Computed values

ordered Sn0.5Si1.5GeC [Pmm2, orthorhombic] | r2SCAN meta-GGA | energy of formation: 0.4 eV per atom
AlGa3In2Sb6 [P3m1, trigonal] | r2SCAN+rVV10 | energy of formation: -0.2 eV per atom
TaNbRu6 [P4/mmm] | TPSS (remark: doubtful: it includes the strain energy of another functional's geometry) | energy of formation: -0.1 eV per atom
Li4MgO4Pb [C2/m, monoclinic] | MACE-MPA-0 (machine-learned potential) | energy of formation: -1.8 eV per atom
calcite-type iron(III) borate [R-3c, rhombohedral], ferromagnetic order | rSCAN (remark: doubtful: it includes the strain energy of another functional's geometry) | energy of formation: -2.1 eV per atom
ordered Mg0.2Cd0.8O [R-3m, rhombohedral] | MACE-MPA-0 (machine-learned potential) | energy of formation: -1.5 eV per atom
tantalum diarsenide [I4/mmm, tetragonal] | DFT (PBEsol) | energy of formation: -0.3 eV per atom
Ni3Pt [R-3m, rhombohedral], ferromagnetic order | DFT-LDA (remark: doubtful: it includes the strain energy of another functional's geometry) | energy of formation: 0.1 eV per atom
DyInMn [Pnma, orthorhombic] | DFT (PBE) | energy of formation: -0.1 eV per atom
CPbSiSn [P3m1, trigonal] | r2SCAN meta-GGA (remark: doubtful: it includes the strain energy of another functional's geometry) | energy of formation: 0.4 eV per atom
Ru4Pt [P-3m1] | DFT-LDA (remark: doubtful: it includes the strain energy of another functional's geometry) | energy of formation: 0.0 eV per atom
Sc3Al2GaN6 [Pmm2] | MACE-MPA-0 (machine-learned potential) | energy of formation: -1.3 eV per atom
Sn4PtSe10 [P-3m1] | r2SCAN+rVV10 | energy of formation: -0.4 eV per atom
CsF6FeSc [Imma, orthorhombic] | PBE+U | energy of formation: -3.5 eV per atom
Al3BiO6 [R3, rhombohedral] | r2SCAN meta-GGA | energy of formation: -2.6 eV per atom
kesterite copper zinc silicon selenide | r2SCAN+D3(BJ) (remark: doubtful: it includes the strain energy of another functional's geometry) | energy of formation: -0.5 eV per atom